* rearranged form of bare monoclinic HfO2(001), after replacing 0.9 O per nm² by 2 Cl each, reaction O(surface) + Cl2(g) → 2 Cl(surface) + 1/2 O2(g), 1.05 nm² cell: RPBE//r2SCAN+rVV10 (remark: not checked against measurements) mean reaction energy (from zero up to this coverage) -1.53 eV
* Al(111) slab, initially bare, with I surface coverage of 1.2 atoms per square nanometre, reaction I(g) → I(surface), lateral cell area of 0.83 nm²: RPBE//r2SCAN+rVV10 (remark: r2SCAN+rVV10 missed its lab check) mean reaction energy (from zero up to this coverage) -2.03 eV
* mixed Cl/F-terminated Si(111), made from the one-Cl-per-top-Si-atom surface by replacing 0.9 Cl per nm² with F, reaction Cl(surface) + 1/2 F2(g) → F(surface) + 1/2 Cl2(g), lateral cell area of 1.15 nm²: rev-vdW-DF2//r2SCAN+rVV10 (remark: r2SCAN+rVV10 missed its lab check on metals) mean reaction energy (from zero up to this coverage) -1.99 eV